Relaxed structures from a DFT study of these cases:
- a Ga vacancy with added 3 H near the interface of amorphous SiO2 on amorphous InGaZnO4
- a Ga vacancy near the interface of amorphous SiO2 on amorphous InGaZnO4

They can include metastable forms and reference structures, such as a clean host or a free molecule. Learned potentials proposed many of the starting structures, and made any amorphous part.

A periodic cell (Ga19H3In20O150Si35Zn20, charge +2), relaxed in r2SCAN:
247
Lattice="11 0 0 0 11 0 0 0 26.3236" pbc="T T T"
O 6.909 4.631 0.027
O 4.296 7.451 0.009
Si 9.356 10.053 0.077
O 9.952 0.501 0.253
O 7.695 10.053 0.26
Zn 9.067 2.106 0.458
O 6.893 2.013 0.567
Zn 0.483 5.918 0.551
O 1.515 7.649 0.569
Ga 6.37 0.266 0.723
O 4.715 3.777 0.659
O 2.084 2.636 0.759
In 5.423 5.897 0.923
O 9.594 6.048 1.066
O 6.768 7.479 1.111
O 3.047 10.645 1.094
O 9.951 9.036 1.215
Zn 3.023 4.021 1.926
O 9.284 3.157 2.076
In 8.655 7.547 2.077
Ga 0.654 8.759 2.059
In 2 1.121 2.212
O 1.103 4.942 2.257
Zn 4.157 9.686 2.528
O 5.894 10.973 2.465
O 4.28 5.546 2.687
O 0.678 10.595 2.841
Ga 10.779 3.772 2.875
O 2.265 8.544 3.035
Zn 7.894 2.532 3.143
O 3.263 2.642 3.321
O 6.102 3.019 3.298
O 10.617 7.613 3.285
O 0.661 2.303 3.583
Zn 3.5 7.146 3.644
O 3.335 0.023 3.726
Ga 5.521 4.669 3.82
O 7.006 5.809 3.832
O 8.026 8.663 3.778
Zn 7.279 10.42 3.811
In 4.981 1.365 3.939
Zn 0.687 6.14 3.923
O 4.917 8.478 3.915
O 8.526 0.956 4.169
Ga 1.865 9.95 4.324
O 10.21 4.727 4.485
Zn 6.517 7.573 4.544
In 10.612 0.763 4.602
Ga 2.424 2.351 4.985
O 2.307 6.345 4.972
In 9.718 8.434 5.127
O 6.178 0.146 5.319
O 0.162 9.854 5.311
In 8.288 5.13 5.377
O 4.811 4.897 5.509
O 1.636 0.819 5.597
Zn 4.818 9.516 5.712
O 4.193 2.144 5.779
O 7.234 3.439 5.848
O 2.731 9.124 5.791
O 1.761 3.765 5.983
Zn 10.861 3.753 6.095
O 8.489 7.02 6.141
O 9.983 2.047 6.249
Ga 3.075 5.045 6.214
In 7.802 1.394 6.254
O 0.083 7.149 6.335
Ga 1.855 7.651 6.49
O 5.949 8.011 6.48
O 8.652 9.665 6.68
Ga 5.641 3.799 6.891
Ga 4.512 1.222 7.339
In 2.033 10.595 7.295
O 3.011 6.485 7.434
Ga 7.498 8.406 7.434
O 9.476 4.855 7.459
O 4.312 10.407 7.45
O 6.101 2.07 7.737
O 3.865 4.027 7.745
Zn 4.984 6.815 7.701
Ga 9.998 6.697 7.751
O 6.277 5.308 7.892
Zn 10.579 1.824 8.115
O 1.599 8.63 8.205
Zn 9.604 10.316 8.173
O 8.59 1.111 8.295
O 2.908 1.371 8.336
O 0.364 0.086 8.442
Ga 2.564 3.145 8.62
O 0.723 3.322 8.746
O 8.553 7.377 8.714
O 9.073 4.422 8.823
O 6.877 9.438 8.987
O 0.213 6.222 9.121
O 4.486 7.84 9.316
Ga 7.168 1.38 9.407
Ga 7.216 5.03 9.4
In 2.256 6.998 9.443
In 4.809 9.894 9.473
Ga 10.874 4.54 9.861
Zn 0.929 9.509 9.854
O 5.525 0.804 10.03
O 6.905 3.305 10.137
O 9.888 9.729 10.128
In 8.109 8.589 10.446
O 2.851 10.18 10.353
O 3.156 2.955 10.467
O 3.555 5.726 10.479
Zn 5.051 2.634 10.632
O 6.672 6.273 10.764
H 9.308 6.441 10.759
In 2.374 1.042 10.869
Ga 4.891 6.889 10.88
O 8.226 0.922 11.113
O 0.349 1.384 11.103
H 10.406 2.615 11.124
Ga 9.977 0.22 11.233
O 9.827 3.452 11.203
O 1.466 8.07 11.175
O 0.89 4.984 11.388
O 9.243 6.989 11.554
Zn 2.826 4.457 11.686
In 7.905 2.841 12.019
O 4.518 8.226 12.108
O 7.303 8.974 12.312
In 0.274 6.836 12.406
O 5.784 2.404 12.458
Zn 7.519 6.614 12.632
O 3.432 1.152 12.764
Zn 0.185 3.934 12.922
O 9.778 10.493 12.939
In 2.558 8.701 13.005
Zn 7.792 10.886 12.987
O 7.458 4.618 13.125
O 4.343 5.023 13.191
O 5.832 10.873 13.334
Si 4.97 1.264 13.354
Ga 5.684 8.907 13.388
O 2.223 6.578 13.471
O 2.128 3.911 13.669
O 10.297 5.515 13.702
O 0.414 8.466 13.699
O 1.365 10.752 13.682
O 8.293 1.821 13.866
H 8.063 4.494 13.886
O 10.894 2.356 13.968
Si 10.948 9.982 13.983
Si 2.981 5.296 14.074
O 6.562 7.368 14.206
In 1.971 1.724 14.309
In 5.622 3.874 14.39
O 4.039 9.129 14.526
O 4.793 2.032 14.763
Si 9.508 2.358 14.831
O 9.109 3.897 15.237
Si 9.804 5.386 15.241
O 8.659 6.487 15.535
O 10.308 10.105 15.46
O 3.396 5.446 15.614
Si 7.019 6.59 15.605
O 6.418 5.12 15.704
Si 4.072 9.658 16.095
O 9.721 1.533 16.185
O 0.079 5.444 16.201
O 5.434 10.507 16.209
O 1.997 2.039 16.271
O 2.782 10.563 16.436
O 7.922 10.707 16.481
Si 9.51 10.971 16.572
O 6.554 7.441 16.886
O 4.459 3.636 17.116
O 4.153 8.442 17.137
Si 6.538 0.125 17.21
Si 3.6 4.997 17.165
Si 2.499 0.933 17.315
O 6.335 1.734 17.361
Si 0.594 5.365 17.732
O 2.119 4.807 17.784
Si 5.245 7.48 17.855
Si 5.024 2.431 18.038
O 4.481 6.065 17.994
O 10.045 10.659 18.048
O 3.866 1.309 18.106
O 0.573 6.881 18.303
O 1.401 0.693 18.462
O 10.579 4.424 18.554
O 6.458 10.504 18.693
Si 10.929 0.543 19.087
O 10.138 1.938 19.282
O 5.79 8.041 19.276
O 5.399 3.006 19.502
O 2.604 8.072 19.569
Si 1.205 7.269 19.736
Si 10.346 3.439 19.818
Si 5.894 9.568 19.873
O 4.364 9.923 20.278
O 1.507 5.891 20.504
O 0.067 10.824 20.511
O 3.119 3.736 20.576
O 0.21 8.207 20.595
O 9.075 3.945 20.703
O 0.642 3.444 20.77
Si 4.714 3.736 20.769
Si 3.336 8.809 20.823
O 5.14 5.296 20.872
Si 1.809 4.461 21.164
O 6.77 9.781 21.2
Si 0.597 9.582 21.381
O 4.053 7.656 21.718
O 2.193 9.587 21.655
O 5.062 2.969 22.14
Si 5 6.392 22.055
Si 8.835 3.91 22.304
O 6.498 6.896 22.304
O 7.627 2.914 22.665
O 1.946 4.766 22.75
Si 6.843 10.306 22.748
O 8.911 7.969 22.787
O 10.916 9.648 22.826
O 6.127 0.746 22.965
O 10.227 3.488 23.001
O 8.511 5.366 22.974
O 8.431 10.555 23.047
Si 6.183 2.345 23.112
Si 7.835 6.84 23.164
O 4.394 5.63 23.38
Si 9.459 9.368 23.412
O 6.256 9.197 23.738
Si 2.931 5.191 23.954
O 5.841 2.797 24.643
Si 10.631 3.562 24.561
O 0.792 2.467 24.809
O 2.41 6.515 24.768
O 7.562 6.89 24.777
O 2.995 3.865 24.908
O 9.608 9.255 25.016
O 3.035 1.068 25.175
O 10.951 5.056 25.158
O 2.859 9.273 25.191
O 9.199 3.284 25.319
Si 2.272 2.502 25.465
In 6.326 8.52 25.636
In 8.735 5.36 25.674
Si 2.755 7.742 25.793
O 5.118 10.481 25.937
Si 3.478 10.643 25.854
Si 6.035 3.258 26.182

A periodic cell (Ga19H3In20O150Si35Zn20, charge +2), relaxed in r2SCAN:
247
Lattice="11 0 0 0 11 0 0 0 26.3236" pbc="T T T"
O 6.924 4.63 0.038
O 4.312 7.451 0.01
Si 9.366 10.039 0.074
O 9.971 0.487 0.217
O 7.706 10.053 0.258
Zn 9.095 2.093 0.423
Zn 0.499 5.93 0.543
O 6.909 2.014 0.56
O 1.531 7.658 0.573
Ga 6.385 0.268 0.722
O 4.725 3.778 0.651
O 2.092 2.633 0.753
In 5.444 5.901 0.928
O 9.611 6.054 1.069
O 6.79 7.483 1.115
O 3.067 10.642 1.09
O 9.961 9.039 1.226
Zn 3.047 4.022 1.919
O 9.326 3.145 2.039
In 8.673 7.545 2.098
Ga 0.669 8.768 2.074
In 2.031 1.121 2.21
O 1.136 4.941 2.232
Zn 4.176 9.69 2.531
O 5.923 10.975 2.467
O 4.314 5.549 2.691
Ga 10.819 3.759 2.844
O 0.702 10.602 2.838
O 2.287 8.554 3.042
Zn 7.924 2.522 3.092
O 3.291 2.646 3.312
O 6.14 3.026 3.288
O 10.633 7.611 3.291
O 0.692 2.299 3.578
Zn 3.531 7.157 3.639
O 3.363 0.034 3.72
Ga 5.561 4.673 3.822
O 7.043 5.827 3.812
O 8.052 8.656 3.813
Zn 7.312 10.419 3.813
In 5.015 1.373 3.935
Zn 0.717 6.137 3.901
O 4.943 8.493 3.923
O 8.555 0.964 4.147
Ga 1.894 9.966 4.337
O 10.254 4.715 4.447
In 10.637 0.753 4.59
Zn 6.529 7.572 4.558
Ga 2.455 2.338 4.982
O 2.333 6.346 4.95
In 9.742 8.415 5.163
O 6.233 0.166 5.321
In 8.347 5.12 5.322
O 0.178 9.845 5.298
O 4.851 4.916 5.507
O 1.66 0.805 5.595
Zn 4.861 9.529 5.727
O 4.215 2.139 5.76
O 7.258 3.478 5.836
O 2.768 9.142 5.797
O 1.799 3.76 5.98
Zn 10.905 3.739 6.067
In 7.827 1.453 6.23
O 10.011 2.04 6.23
Ga 3.107 5.054 6.192
O 8.535 6.962 6.191
O 0.11 7.114 6.322
Ga 1.867 7.665 6.463
O 5.981 8.004 6.485
O 8.728 9.506 6.799
Ga 5.695 3.867 6.925
Ga 4.55 1.263 7.339
In 2.078 10.612 7.323
O 9.579 4.778 7.404
O 3.027 6.503 7.405
O 4.384 10.443 7.448
Ga 7.511 8.295 7.507
O 6.133 2.135 7.723
O 3.894 4.059 7.729
Ga 10.007 6.629 7.726
Zn 4.985 6.823 7.708
O 6.294 5.351 7.926
Zn 10.599 1.838 8.105
O 1.582 8.647 8.163
O 8.602 1.107 8.263
O 2.926 1.419 8.296
Zn 9.584 10.309 8.259
O 0.369 0.097 8.461
Ga 2.58 3.192 8.598
O 9.149 4.312 8.749
O 0.748 3.326 8.781
O 8.459 7.039 8.785
O 0.235 6.249 9.112
O 6.976 9.263 9.088
O 4.474 7.884 9.298
Ga 7.223 1.503 9.39
Ga 7.401 5.261 9.362
In 2.281 7.05 9.395
In 4.929 9.918 9.461
Zn 0.968 9.566 9.822
Ga 10.855 4.572 9.852
O 5.589 0.861 9.984
O 6.976 3.413 10.118
O 9.901 9.654 10.175
O 2.911 10.244 10.188
O 3.194 2.991 10.442
O 3.539 5.771 10.455
Zn 5.107 2.725 10.562
In 8.218 8.331 10.554
In 2.4 1.069 10.79
O 6.634 6.336 10.809
Ga 4.867 6.942 10.87
O 8.261 0.965 11.093
O 0.373 1.346 11.13
H 10.397 2.598 11.107
O 1.535 8.157 11.139
Ga 9.983 0.189 11.24
O 9.853 3.45 11.22
O 0.886 5.012 11.386
Zn 2.842 4.489 11.655
O 9.184 6.803 11.781
In 7.893 2.875 12.005
O 4.46 8.235 12.136
In 0.234 6.925 12.179
O 7.243 9.019 12.296
O 5.742 2.433 12.429
O 3.377 1.144 12.725
Zn 7.422 6.628 12.668
Zn 0.225 3.881 12.848
Zn 7.743 10.891 12.896
O 9.751 10.516 12.96
H 9.508 5.785 13.116
In 2.521 8.671 13.075
O 7.422 4.598 13.188
O 4.275 5.043 13.178
Si 4.916 1.283 13.306
O 5.782 10.903 13.311
Ga 5.651 8.942 13.375
O 2.126 6.563 13.458
O 0.349 8.429 13.641
O 2.084 3.9 13.679
O 10.229 5.489 13.741
O 8.26 1.835 13.849
O 1.336 10.698 13.752
O 10.869 2.376 13.969
H 7.944 4.426 13.999
Si 10.9 9.938 13.988
Si 2.909 5.299 14.064
O 6.505 7.39 14.237
In 1.945 1.69 14.3
In 5.541 3.878 14.37
O 4.016 9.133 14.55
O 4.709 2.039 14.722
Si 9.481 2.322 14.818
O 9.07 3.851 15.302
Si 9.72 5.335 15.348
O 10.255 10.007 15.471
O 3.345 5.459 15.603
O 8.597 6.455 15.558
Si 6.945 6.59 15.616
O 6.351 5.117 15.693
O 9.723 1.467 16.147
Si 4.049 9.666 16.113
O 0.057 5.436 16.194
O 5.41 10.517 16.218
O 1.963 2.035 16.262
O 2.757 10.564 16.458
O 7.897 10.687 16.508
Si 9.489 10.918 16.568
O 6.523 7.425 16.917
O 4.441 3.64 17.087
Si 3.576 4.997 17.147
Si 6.515 0.126 17.221
O 4.131 8.452 17.158
Si 2.472 0.944 17.317
O 6.315 1.738 17.355
Si 0.586 5.354 17.735
O 2.099 4.783 17.774
Si 5.209 7.481 17.877
Si 5.004 2.442 18.024
O 4.44 6.065 17.993
O 10.04 10.638 18.046
O 3.84 1.329 18.103
O 0.569 6.873 18.294
O 1.382 0.707 18.472
O 10.555 4.417 18.54
O 6.425 10.512 18.706
Si 10.908 0.537 19.085
O 10.112 1.932 19.273
O 5.759 8.042 19.296
O 5.382 3.029 19.482
O 2.591 8.069 19.572
Si 1.193 7.265 19.733
Si 10.331 3.431 19.811
Si 5.87 9.573 19.888
O 4.342 9.929 20.295
O 1.491 5.883 20.494
O 0.042 10.821 20.511
O 3.112 3.733 20.594
O 0.192 8.202 20.583
O 9.066 3.943 20.697
O 0.636 3.438 20.75
Si 4.709 3.744 20.764
Si 3.316 8.81 20.831
O 5.125 5.308 20.86
Si 1.796 4.457 21.166
O 6.756 9.783 21.208
Si 0.573 9.577 21.378
O 4.032 7.657 21.726
O 2.168 9.584 21.656
O 5.085 2.974 22.126
Si 4.986 6.394 22.051
Si 8.834 3.905 22.3
O 6.483 6.898 22.302
O 7.646 2.888 22.663
O 1.928 4.774 22.751
O 8.897 7.958 22.781
O 10.897 9.637 22.824
Si 6.83 10.301 22.759
O 6.117 0.743 22.974
O 10.238 3.504 22.988
O 8.49 5.356 22.963
Si 6.192 2.343 23.11
O 8.417 10.543 23.064
Si 7.82 6.829 23.161
O 4.385 5.621 23.369
Si 9.445 9.351 23.418
O 6.24 9.189 23.742
Si 2.923 5.19 23.953
Si 10.638 3.574 24.549
O 5.853 2.809 24.637
O 0.793 2.473 24.802
O 2.417 6.513 24.776
O 7.555 6.879 24.775
O 2.997 3.86 24.898
O 9.604 9.22 25.019
O 3.037 1.065 25.168
O 10.956 5.066 25.151
O 2.877 9.272 25.187
O 9.204 3.293 25.3
Si 2.273 2.498 25.46
In 6.335 8.52 25.642
In 8.745 5.367 25.683
Si 2.77 7.744 25.797
Si 3.492 10.644 25.849
O 5.133 10.49 25.932
Si 6.048 3.26 26.179

A periodic cell (Ga19H3In20O150Si35Zn20, charge +2), relaxed in r2SCAN:
247
Lattice="11 0 0 0 11 0 0 0 26.3236" pbc="T T T"
O 4.305 7.456 0.014
O 6.929 4.626 0.061
Si 9.361 10.025 0.068
O 9.971 0.471 0.212
O 7.701 10.043 0.24
Zn 9.103 2.083 0.378
Zn 0.51 5.937 0.498
O 6.905 2.011 0.566
O 4.716 3.781 0.637
O 1.523 7.673 0.561
Ga 6.387 0.263 0.703
O 2.072 2.64 0.722
In 5.436 5.895 0.918
O 9.627 6.052 1.051
O 6.79 7.473 1.138
O 3.025 10.649 1.061
O 9.943 9.036 1.239
Zn 3.049 4.018 1.898
O 9.309 3.182 1.962
In 8.684 7.518 2.107
Ga 0.654 8.772 2.065
In 2.001 1.14 2.186
O 1.148 4.962 2.205
O 5.94 10.95 2.448
Zn 4.138 9.694 2.458
O 4.347 5.544 2.705
Ga 10.793 3.798 2.778
O 0.691 10.611 2.824
Zn 7.933 2.534 3.03
O 2.255 8.555 3.035
O 3.288 2.616 3.262
O 6.152 3.041 3.265
O 10.618 7.612 3.303
O 0.641 2.327 3.522
Zn 3.485 7.135 3.599
O 3.381 0.018 3.697
O 4.888 8.496 3.828
Zn 7.329 10.405 3.809
In 5.039 1.363 3.866
Ga 5.592 4.67 3.854
O 7.095 5.822 3.89
Zn 0.72 6.134 3.892
O 8.052 8.613 3.858
O 8.539 0.969 4.082
Ga 1.892 9.987 4.325
O 10.208 4.76 4.386
Zn 6.436 7.564 4.402
In 10.625 0.75 4.53
Ga 2.526 2.328 4.965
O 2.322 6.37 4.959
In 9.768 8.411 5.179
O 6.227 0.167 5.3
O 0.182 9.859 5.289
In 8.364 5.16 5.445
O 1.675 0.812 5.532
O 4.847 4.933 5.511
Zn 4.788 9.521 5.63
O 4.282 2.143 5.701
O 7.248 3.505 5.842
O 2.748 9.165 5.797
Zn 10.959 3.653 5.87
O 1.839 3.769 5.878
In 7.841 1.466 6.191
O 10.01 2.002 6.168
Ga 3.105 5.069 6.21
O 0.095 7.125 6.325
O 5.917 7.983 6.349
O 8.548 7.001 6.543
Ga 1.862 7.681 6.472
O 8.692 9.667 6.641
Ga 5.68 3.868 6.931
Ga 4.647 1.18 7.227
O 9.782 4.646 7.239
Ga 7.43 8.478 7.247
In 2.054 10.656 7.312
O 3.027 6.528 7.413
O 4.467 10.368 7.413
O 6.149 2.132 7.717
O 3.905 4.059 7.724
Ga 10.048 6.477 7.735
Zn 4.981 6.873 7.726
O 6.279 5.382 7.924
Zn 10.546 1.952 8.094
O 8.586 1.075 8.214
O 3.054 1.36 8.19
O 1.57 8.676 8.171
Zn 9.631 10.353 8.151
O 0.362 0.171 8.431
O 9.433 3.946 8.501
Ga 2.705 3.082 8.641
O 0.914 3.237 8.822
O 7.008 9.063 8.946
O 0.291 6.161 9.072
O 8.646 6.435 9.209
O 4.443 7.901 9.34
Ga 7.262 1.511 9.372
In 2.238 7.058 9.418
Ga 7.152 5.209 9.498
In 4.866 9.919 9.454
Ga 10.944 4.462 9.803
Zn 0.959 9.592 9.84
O 5.671 0.768 9.971
O 6.968 3.4 10.099
H 9.082 6.471 10.12
O 9.867 9.719 10.093
O 2.873 10.289 10.228
O 3.496 5.758 10.441
O 3.244 2.895 10.495
Zn 5.133 2.58 10.607
In 8.143 8.548 10.596
O 6.505 6.355 10.868
Ga 4.769 6.951 10.95
In 2.398 1.035 11.059
O 8.279 1.021 11.079
H 10.442 2.567 11.097
O 9.884 3.417 11.133
Ga 9.961 0.197 11.248
O 0.374 1.325 11.21
O 1.445 8.124 11.163
O 0.865 5.001 11.398
O 9.156 7.013 11.633
Zn 2.842 4.458 11.651
In 7.958 2.924 12.025
O 4.401 8.266 12.184
O 7.102 9.251 12.197
In 0.138 6.861 12.275
O 5.805 2.397 12.417
Zn 7.474 6.57 12.637
O 3.412 1.201 12.932
Zn 0.23 3.887 12.873
O 9.71 10.446 12.935
Zn 7.716 0 12.987
O 7.617 4.668 13.079
O 4.295 5.045 13.146
In 2.482 8.585 13.133
H 9.088 5.091 13.349
Ga 5.624 9.007 13.397
Si 4.979 1.376 13.456
O 2.091 6.488 13.471
O 5.771 10.955 13.484
O 2.107 3.852 13.657
O 10.018 5.368 13.724
O 0.349 8.409 13.684
O 1.27 10.728 13.754
O 8.262 1.832 13.881
O 10.828 2.417 14.011
Si 10.862 9.923 13.993
Si 2.942 5.243 14.064
In 5.843 4.019 14.211
O 6.624 7.515 14.177
In 1.858 1.699 14.392
O 3.986 9.126 14.59
O 4.937 2.255 14.792
Si 9.449 2.341 14.89
Si 9.648 5.298 15.391
O 9.049 3.805 15.497
O 10.2 9.96 15.468
O 3.334 5.438 15.599
O 8.584 6.471 15.636
Si 6.95 6.705 15.599
O 6.229 5.297 15.677
Si 4.021 9.708 16.136
O 9.757 1.415 16.157
O 0.039 5.473 16.155
O 5.376 10.564 16.248
O 1.98 2.11 16.33
O 2.731 10.633 16.433
O 7.877 10.689 16.528
Si 9.473 10.882 16.584
O 6.483 7.583 16.864
Si 3.587 5.022 17.148
Si 6.501 0.144 17.247
O 4.438 3.67 17.196
O 4.08 8.53 17.221
Si 2.476 0.982 17.356
O 6.328 1.752 17.408
Si 0.575 5.387 17.696
O 2.097 4.848 17.77
Si 5.195 7.542 17.864
O 4.447 6.121 17.964
O 3.85 1.329 18.141
Si 5.013 2.452 18.071
O 10.042 10.612 18.058
O 0.531 6.898 18.284
O 1.378 0.706 18.493
O 10.555 4.429 18.502
O 6.421 10.518 18.728
Si 10.896 0.541 19.087
O 10.102 1.94 19.247
O 5.759 8.05 19.302
O 5.401 2.99 19.548
O 2.564 8.084 19.57
Si 1.162 7.283 19.72
Si 10.326 3.446 19.771
Si 5.864 9.576 19.902
O 4.334 9.929 20.312
O 1.459 5.906 20.493
O 0.021 10.845 20.527
O 3.103 3.76 20.582
O 0.166 8.225 20.575
O 0.626 3.452 20.721
O 9.058 3.958 20.66
Si 4.698 3.743 20.786
Si 3.296 8.813 20.828
O 5.133 5.302 20.874
Si 1.78 4.476 21.144
O 6.749 9.783 21.226
Si 0.556 9.591 21.376
O 4.007 7.651 21.72
O 2.151 9.591 21.657
Si 4.974 6.401 22.047
O 5.033 2.983 22.169
Si 8.815 3.91 22.259
O 6.464 6.92 22.309
O 7.618 2.898 22.617
O 1.914 4.783 22.736
O 8.886 7.956 22.787
O 10.885 9.641 22.827
Si 6.816 10.303 22.773
O 8.47 5.355 22.941
O 6.109 0.749 22.984
O 10.218 3.504 22.95
Si 6.178 2.351 23.105
O 8.402 10.538 23.098
Si 7.806 6.826 23.155
O 4.374 5.635 23.372
Si 9.438 9.345 23.423
O 6.216 9.196 23.758
Si 2.912 5.191 23.936
Si 10.623 3.571 24.508
O 5.874 2.816 24.641
O 0.779 2.472 24.767
O 2.405 6.505 24.784
O 7.543 6.865 24.774
O 2.987 3.858 24.877
O 9.611 9.195 25.025
O 3.027 1.067 25.141
O 10.939 5.06 25.124
O 2.878 9.269 25.166
O 9.187 3.285 25.259
Si 2.258 2.499 25.43
In 6.332 8.507 25.646
In 8.742 5.355 25.674
Si 2.765 7.747 25.785
Si 3.477 10.648 25.826
O 5.116 10.489 25.939
Si 6.05 3.261 26.182

A periodic cell (Ga19H3In20O150Si35Zn20, charge +1, net moment 1 μB), relaxed in r2SCAN:
247
Lattice="11 0 0 0 11 0 0 0 26.3236" pbc="T T T"
O 6.853 4.542 0.041
Si 9.27 10.121 0.112
O 7.575 9.992 0.203
O 6.657 1.909 0.416
O 4.59 10.318 0.367
O 9.704 0.585 0.496
O 4.585 3.791 0.569
Zn 0.446 5.809 0.594
O 1.532 7.493 0.551
Zn 8.78 2.191 0.675
O 2.039 2.585 0.724
Ga 6.251 0.178 0.776
O 1.878 10.45 0.803
In 5.415 5.818 0.945
O 9.556 6.026 1.086
O 6.743 7.43 1.177
O 9.967 9.066 1.167
Zn 2.957 3.971 1.927
Ga 0.83 8.849 1.877
In 8.702 7.591 2.057
In 1.731 1.099 2.166
O 9.055 3.208 2.281
O 1.037 4.836 2.27
Zn 4.479 9.535 2.476
O 6.086 10.934 2.573
O 4.313 5.487 2.693
O 2.494 8.568 2.848
Ga 10.642 3.752 2.969
O 3.403 0.041 3.178
O 6.048 3.024 3.172
O 10.781 7.61 3.172
O 0.62 10.419 3.166
O 3.143 2.637 3.344
O 0.507 2.208 3.532
Zn 3.531 7.089 3.591
Zn 7.869 2.611 3.652
In 4.937 1.373 3.788
Ga 5.583 4.66 3.827
O 8.104 8.656 3.823
O 7.089 5.757 4.017
Zn 0.705 6.058 3.952
O 5.01 8.335 3.966
Ga 2.179 9.994 4.149
Zn 7.257 10.404 4.087
O 8.499 0.883 4.409
O 10.241 4.713 4.571
In 10.639 0.692 4.726
Zn 6.642 7.533 4.672
O 2.386 6.269 4.915
In 9.912 8.337 4.952
Ga 2.496 2.352 5.053
O 5.723 10.99 5.329
O 1.863 0.647 5.391
O 4.856 4.83 5.507
O 7.327 3.243 5.637
O 4.326 2.202 5.732
In 8.274 5.167 5.678
O 2.713 9.111 5.671
Zn 4.803 9.219 5.814
O 10.833 9.915 5.841
O 1.882 3.696 6.17
Ga 3.159 5.075 6.212
O 0.225 7.094 6.167
Zn 10.893 3.806 6.29
O 8.611 7.235 6.265
O 10.205 1.975 6.376
In 8.073 1.392 6.508
Ga 1.949 7.629 6.489
O 6.104 7.916 6.634
Ga 5.633 3.564 6.737
Ga 4.721 0.81 6.967
O 8.255 10.33 6.997
In 2.076 10.578 7.293
O 9.534 4.877 7.383
O 3.189 6.517 7.373
Ga 7.628 8.642 7.528
O 6.141 1.79 7.628
O 6.692 4.96 7.645
O 4.33 10.104 7.572
Ga 10.137 6.739 7.656
Zn 10.093 9.979 7.677
O 4.08 4.039 7.911
Zn 5.314 6.627 7.922
O 3.094 1.292 8.007
O 1.665 8.661 8.177
Zn 10.488 1.786 8.409
O 0.424 0.104 8.493
O 8.53 2.204 8.503
Ga 2.614 2.974 8.477
O 9.374 8.268 8.499
Ga 8.028 4.106 8.733
O 0.774 3.259 8.764
O 0.486 6.162 8.844
O 6.946 9.042 9.241
Ga 6.771 1.492 9.431
In 2.375 7.006 9.409
O 4.492 7.538 9.474
In 4.896 9.55 9.62
Ga 10.877 4.636 9.662
O 6.68 3.289 9.943
Zn 4.931 4.229 9.861
Zn 1.044 9.627 9.99
O 5.32 0.534 10.117
O 9.092 4.76 10.067
O 3.329 2.963 10.265
In 8.595 9.044 10.518
O 3.407 5.572 10.609
O 6.172 5.792 10.65
O 2.936 10.065 10.652
O 10.33 10.207 10.722
O 7.797 0.762 10.912
In 3.346 1.039 10.989
H 8.973 6.349 10.956
O 1.47 7.972 11.137
O 9.822 2.334 11.335
H 6.783 5.434 11.326
O 0.634 4.846 11.353
Ga 4.739 6.648 11.399
Zn 2.47 4.149 11.537
O 9.244 7.155 11.458
Ga 10.673 0.726 11.74
In 7.831 2.863 11.783
O 1.366 1.462 11.919
O 4.751 8.391 12.056
O 5.824 2.509 12.434
In 0.279 6.753 12.382
O 7.573 9.266 12.382
Zn 10.731 3.657 12.554
O 7.5 4.723 12.73
In 2.744 8.88 12.744
Zn 7.994 0.121 13.063
O 3.726 1.015 13.073
H 8.349 5.068 13.067
O 4.548 5.599 13.131
O 9.961 10.918 13.293
O 2.187 6.773 13.448
Zn 8.53 7.838 13.351
Ga 5.834 9.121 13.444
O 6.089 0.017 13.54
Si 5.247 1.426 13.544
O 2.451 4.055 13.474
O 10.105 5.364 13.585
O 10.395 8.266 13.604
O 8.289 1.996 13.806
O 1.365 10.054 13.766
Si 3.098 5.511 13.937
In 1.955 1.868 13.969
O 10.9 2.553 14.087
In 5.879 4.114 14.086
Si 10.815 9.759 14.099
O 6.841 7.792 14.377
O 4.163 9.183 14.483
O 5.204 2.328 14.865
Si 9.468 2.394 14.865
Si 9.76 5.304 15.191
O 9.063 3.868 15.452
O 3.407 5.55 15.516
O 8.712 6.515 15.498
O 6.326 5.37 15.557
Si 7.083 6.749 15.643
O 10.281 9.874 15.63
O 2.17 2.009 15.935
O 9.698 1.395 16.101
O 0.093 5.472 16.074
Si 4.104 9.675 16.053
O 5.409 10.597 16.269
O 2.776 10.503 16.435
O 7.895 10.641 16.636
Si 9.489 10.878 16.625
O 6.679 7.454 17.035
Si 2.52 0.981 17.102
O 4.456 3.71 17.067
Si 3.618 5.072 17.054
O 4.233 8.443 17.08
Si 6.51 0.147 17.305
O 6.364 1.758 17.451
Si 0.586 5.4 17.613
O 2.125 4.904 17.682
Si 5.28 7.495 17.867
O 3.829 1.377 17.984
Si 4.999 2.491 17.959
O 4.492 6.093 17.961
O 10.05 10.661 18.115
O 1.319 0.94 18.175
O 0.485 6.904 18.224
O 10.608 4.431 18.467
O 6.348 10.537 18.8
Si 10.982 0.647 18.996
O 10.096 1.975 19.262
O 5.713 8.052 19.336
O 5.318 3.064 19.447
O 2.494 8.012 19.578
Si 1.027 7.322 19.68
Si 10.356 3.48 19.754
Si 5.759 9.573 19.941
O 4.209 9.879 20.32
O 0.045 8.365 20.436
O 0.357 10.981 20.409
O 3.115 4.122 20.453
O 1.169 5.985 20.569
O 0.665 3.443 20.701
Si 4.683 3.848 20.688
O 9.106 4.005 20.666
Si 3.228 8.714 20.848
O 5.349 5.314 20.915
Si 1.722 4.576 21.106
Si 0.539 9.66 21.297
O 6.561 9.739 21.332
O 3.983 7.558 21.709
O 2.08 9.413 21.743
O 4.878 2.984 22.042
Si 5.001 6.368 22.09
Si 8.772 3.927 22.245
O 7.476 3.01 22.522
O 6.412 7.011 22.507
O 1.873 4.749 22.704
O 10.722 9.842 22.661
Si 6.636 10.357 22.842
O 5.976 0.83 22.931
O 8.49 5.402 22.906
O 8.853 8.04 22.872
Si 6.041 2.43 23.009
O 10.086 3.407 23.032
O 8.224 10.592 23.119
Si 7.834 6.849 23.211
O 4.354 5.525 23.347
Si 9.361 9.493 23.406
Si 2.895 5.051 23.903
O 5.976 9.417 23.971
O 5.731 2.925 24.528
Si 10.511 3.432 24.595
O 0.682 2.335 24.81
O 2.925 3.675 24.779
O 2.383 6.331 24.781
O 7.601 6.863 24.836
O 9.648 9.485 24.995
O 2.826 9.093 25.145
O 2.953 0.925 25.218
O 10.866 4.924 25.198
Si 2.18 2.377 25.434
O 9.093 3.175 25.385
In 8.696 5.269 25.734
In 6.272 8.388 25.671
Si 2.75 7.572 25.758
Si 3.048 10.477 25.99
Si 5.893 3.23 26.101
O 4.313 7.315 26.261
